DFT results

Q: What does r²SCAN give for a (11-23)-oriented NbMo4 surface (space group #166)?
A: The workfunction is 3.9 eV.

Task: estimate the r²SCAN result for a (10-10)-oriented Hf2PbC surface (space group #194).
Answer: workfunction 3.6 eV

Task: estimate the r²SCAN result for a (210)-oriented PmMg surface (space group #221).
Answer: workfunction 3.1 eV

Q: What does r2SCAN+rVV10 give for the (130) surface of BaIn (space group Cmcm)?
A: The workfunction is 2.3 eV.

Task: estimate the r²SCAN result for the (21-30) surface of Cu3In (space group P63/mmc).
Answer: workfunction 4.3 eV

Task: estimate the r²SCAN result for the (10-10) surface of Y3NiZn3Ge2 (space group P-62m) (no spin).
Answer: workfunction 3.1 eV

Q: What does r²SCAN give for a (211)-oriented LiMg3Pb2 surface (space group #224)?
A: The workfunction is 3.7 eV.

Q: What does r²SCAN give for a (010)-oriented MnPd6Zn5 surface (space group #65)?
A: The workfunction is 4.4 eV.

Q: What does r²SCAN give for a (001)-oriented WNi2 surface (space group #71) (without spin polarization)?
A: The workfunction is 5.2 eV.

Task: estimate the r²SCAN result for a (01-18)-oriented SrZr3N4 surface (space group #166).
Answer: workfunction 1.8 eV

Task: estimate the r²SCAN result for a (210)-oriented Pr2Pt2In surface (space group #127).
Answer: workfunction 3.9 eV

Q: What does r²SCAN give for a (11-22)-oriented hexagonal TaB2 surface?
A: The workfunction is 4.3 eV.
In the lab, TaB2 (P6/mmm) shows a work function of 4.06 eV (extrapolated to 0 K from linear high-temperature dependence).

Q: What does r2SCAN+rVV10 give for a (001)-oriented Ba2Al surface (space group #12)?
A: The workfunction is 2.2 eV.

Q: What does r²SCAN give for a (21-1)-oriented Dy2Hg3 surface (space group #11)?
A: The workfunction is 3.6 eV.

Task: estimate the r²SCAN result for a (103)-oriented DyFe2Si2 surface (space group #139).
Answer: workfunction 3.9 eV

Task: estimate the r²SCAN result for a (201)-oriented Mn3CoSi surface (space group #198).
Answer: workfunction 4.4 eV

Task: estimate the r²SCAN result for the (101) surface of Mo2Si (space group I4/mcm).
Answer: workfunction 4.3 eV

Q: What does r²SCAN give for a (211)-oriented SrPd4As2 surface (space group #136)?
A: The workfunction is 4.0 eV.

Q: What does GGA-PBEsol give for a (40-1)-oriented Sc4Zn surface (space group #12)?
A: The workfunction is 3.7 eV.

Task: estimate the r²SCAN result for a (112)-oriented KAuSn surface (space group #62).
Answer: workfunction 3.0 eV

Task: estimate the r²SCAN result for a (01-15)-oriented Y4NiS3 surface (space group #166).
Answer: workfunction 2.8 eV

Task: estimate the GGA-PBEsol result for the (31-1) surface of Sc5O7 (space group C2/m).
Answer: workfunction 1.6 eV

Q: What does r²SCAN give for a (10-10)-oriented Fe2Co3Si surface (space group #164)?
A: The workfunction is 4.7 eV.

Task: estimate the r²SCAN result for a (0001)-oriented V2C surface (space group #164).
Answer: workfunction 4.8 eV

Q: What does r²SCAN give for a (001)-oriented Ti3IrO surface (space group #63)?
A: The workfunction is 3.4 eV.

Task: estimate the r²SCAN result for the (10-17) surface of Hf2Mo2C3 (space group R-3m).
Answer: workfunction 3.8 eV

Q: What does r2SCAN+rVV10 give for the (20-21) surface of Cs6HgO2 (space group P-31m)?
A: The workfunction is 1.8 eV.

Task: estimate the r²SCAN result for the (10-10) surface of Sc2Fe3Si (space group P63/mmc).
Answer: workfunction 3.7 eV

Q: What does r²SCAN give for the (411) surface of Nb5GaSb2 (space group I4/mcm)?
A: The workfunction is 4.0 eV.

Task: estimate the r²SCAN result for a (112)-oriented NbCoSi surface (space group #62) (without spin polarization).
Answer: workfunction 4.5 eV

Task: estimate the r²SCAN result for a (11-26)-oriented Fe6Co surface (space group #166).
Answer: workfunction 3.9 eV

Q: What does r²SCAN give for a (110)-oriented W2OsB2 surface (space group #58)?
A: The workfunction is 4.8 eV.